DFT results

## Bi₈Al₂CrSi₉O₃₆ (space group No. 6), gap: G0W0
G0W0@r²SCAN results
remark: may be a smaller cell's indirect gap
calculated smallest direct gap from G₀W₀, neglecting the electron–hole interaction: 3.88 eV

## cesium lead tin oxide (Cs₈Pb₇SnO₁₂) (space group No. 1), gap: G0W0
G0W0@r²SCAN results
calculated smallest direct gap from G₀W₀, neglecting the electron–hole interaction: 3.91 eV

## cesium lithium oxide (CsLiO) (space group No. 129), gap: G0W0
G0W0@r²SCAN results
calculated smallest direct gap from G₀W₀, neglecting the electron–hole interaction: 3.92 eV

## α-Ga2O3 (space group R-3c), gap: G0W0
G0W0@r²SCAN results
calculated smallest direct gap from G₀W₀, neglecting the electron–hole interaction: 5.49 eV

## Ba₃V₆O₁₇(O₂) (space group No. 1), gap: G0W0
G0W0@r²SCAN results
calculated smallest direct gap from G₀W₀, neglecting the electron–hole interaction: 4.06 eV